{"formula": "monoclinic C4Ca3Co", "sg": "C2/m, No. 12", "case": "+1% (100) biaxial strain", "xc": "HSE06", "calculated band gap [eV]": 0.00}
{"formula": "tetragonal Nb3Rh2Ti", "sg": "P4mm, No. 99", "case": "constrained to the Hf3TiRh2 lattice", "xc": "r²SCAN+SOC", "calculated band gap [eV]": 0.00}
{"formula": "SrHOI", "sg": "P63mc", "case": "-1% biaxial strain in the (0001) plane", "xc": "PBEsol", "calculated band gap [eV]": 3.45}
{"formula": "rhombohedral InMg2O6Sb", "sg": "R3, No. 146", "xc": "SCAN", "calculated band gap [eV]": 2.96}
{"formula": "orthorhombic GeHfO8Si2", "sg": "Cmmm, No. 65", "xc": "optB88-vdW", "calculated band gap [eV]": 3.18}
{"formula": "monoclinic I2O6RbTl", "sg": "Pm, No. 6", "case": "constrained to the KRbI2O6 lattice", "xc": "r²SCAN+rVV10", "calculated band gap [eV]": 2.75}
{"formula": "NbW", "sg": "Pm-3m", "xc": "AM05", "calculated band gap [eV]": 0.00}
{"formula": "ε-NTa", "sg": "P-62m, No. 189", "case": "P = 4 GPa", "xc": "PBEsol", "calculated band gap [eV]": 0.00, "measured": "NTa (ε, hexagonal, P-62m) at ambient pressure: band gap 0 eV (a metal, no gap)"}
{"formula": "trigonal N6TaTi2Zr3", "sg": "P-3m1, No. 164", "xc": "PBEsol", "calculated band gap [eV]": 0.00}
{"formula": "tetragonal GeHgRb2Se4", "sg": "I-42m, No. 121", "case": "-0.5% (100) biaxial strain", "xc": "M06-SX", "calculated band gap [eV]": 2.79}
{"formula": "monoclinic Al2La2SSe3", "sg": "Pm, No. 6", "xc": "LDA", "calculated band gap [eV]": 0.66}
{"formula": "monoclinic AlAs4GaInV", "sg": "Pm, No. 6", "case": "+1.6% strain applied along the [100] axis", "xc": "r²SCAN0", "remark": "doubtful: the step to a band edge, which was taken from another method's bands, may not hold here", "calculated band gap [eV]": 2.00}